Calculated properties

## gas-phase reaction GeBr2I⁻ → GeBrI⁻ + Br
ωB97M-V//ωB97X-D3(BJ) results
remark: not checked against measurements
D(0 K): 3.56 eV

## the gas-phase dissociation SnH3(OiPr)⁺ → SnH3 + OiPr⁺ (rearranged)
ωB97M-V//ωB97X-D3(BJ) results
remark: not checked against measurements
D(0 K): -0.01 eV

## the gas-phase dissociation nHexNH2⁺ → NH2CH2CH2CH2CH2 + C2H5⁺, parent molecule: hexylamine
ωB97M-V//ωB97X-D3(BJ) results
remark: not checked against measurements
D(0 K): 3.21 eV

## gas-phase dissociation MoF5(NHtBu)⁺ → MoF5⁺ + NHtBu
ωB97M-V//ωB97X-D3(BJ) results
remark: not checked against measurements; the ion is at best metastable
D(0 K): 2.75 eV

## anion dissociation (SeO2(OH)2⁻ → SeO(OH)2 + O⁻, gas phase)
ωB97M-V//ωB97X-D3(BJ) results
remark: not checked against measurements
D(0 K): 2.69 eV

## the gas-phase dissociation GaH(NEtMe)⁻ → GaH⁻ + NEtMe
ωB97M-V//ωB97X-D3(BJ) results
remark: not checked against measurements
D(0 K): 2.82 eV

## breakup of free MoF5(NCO)⁺ into the NCO⁺ fragment ion and its neutral partner MoF5
ωB97M-V//ωB97X-D3(BJ) results
remark: not checked against measurements; far from the other functionals
D(0 K): 2.73 eV

## gas-phase dissociation CH2=CF⁺ → CF + CH2⁺, parent molecule: 1-fluorovinyl radical
ωB97M-V//ωB97X-D3(BJ) results
remark: not checked against measurements
D(0 K): 6.96 eV

## breakup of free AuCl(C2H4)⁺ into the C2H4⁺ fragment ion and its neutral partner AuCl
ωB97M-V//ωB97X-D3(BJ) results
remark: not checked against measurements
D(0 K): 2.59 eV

## gas-phase dissociation Te(NMe2)(OH)⁻ → Te(NMe2)⁻ + OH
ωB97M-V//ωB97X-D3(BJ) results
remark: not checked against measurements
D(0 K): 1.73 eV

## gas-phase dissociation n-C3F7OCH3⁺ (in loosely held pieces) → CF3CF2CF2OCH2 + H⁺, parent molecule: heptafluoropropyl methyl ether
ωB97M-V//ωB97X-D3(BJ) results
remark: not checked against measurements
D(0 K): 6.76 eV

## the gas-phase dissociation P(SiH3)⁻ → P⁻ + SiH3
ωB97M-V//ωB97X-D3(BJ) results
remark: not checked against measurements
D(0 K): 3.59 eV

## gas-phase dissociation Ga(vinyl)2⁺ → Ga(vinyl)⁺ + C2H3
ωB97M-V//ωB97X-D3(BJ) results
remark: not checked against measurements
D(0 K): 3.60 eV

## gas-phase dissociation ScMe2⁻ → ScMe + CH3⁻
ωB97M-V//ωB97X-D3(BJ) results
remark: not checked against measurements; spin-contaminated
D(0 K): 3.21 eV

## fragmentation pathway [MoF3Cl]⁺ → MoF3 + [Cl]⁺ (gas phase)
ωB97M-V//ωB97X-D3(BJ) results
remark: not checked against measurements
D(0 K): 6.84 eV

## gas-phase dissociation GeMe(OH)⁻ → GeMe⁻ + OH
ωB97M-V//ωB97X-D3(BJ) results
remark: not checked against measurements
D(0 K): 3.90 eV